Computed values

## BaAg2Ge2, (100) film, about 9 Å thick, with Au for the outermost Ag
HSE06 results
work function Φ: 3.81 eV

## Ti₅Ru₄Pd (110) (P4/mmm), slab thickness = 8.7 Å
EV93 results
work function Φ: 3.86 eV

## MgSc₅N₆ (010) (C2/m), slab thickness = 14.2 Å
r2SCAN results
work function Φ: 4.26 eV

## Y₂Au₂Bi (100) (P4/mbm), slab thickness = 7.9 Å
optB88-vdW results
work function Φ: 4.07 eV

## La₃Rh₂In₃ (101̄0) (P6̄2m), slab thickness = 19.8 Å
vdW-DF-cx results
work function Φ: 2.11 eV

## Hf₂AgZn₂ (101) (P4/mbm), slab thickness = 10.2 Å
HSE06 results
work function Φ: 3.76 eV

## SrYPt₂P₂ (112̄0) (P3̄m1), slab thickness = 4.1 Å
r2SCAN results
work function Φ: 3.69 eV

## Ni₃Si (trinickel silicide) (I4/mmm), (100) surface plane, slab thickness = 8.7 Å
r2SCAN+rVV10 results
work function Φ: 4.86 eV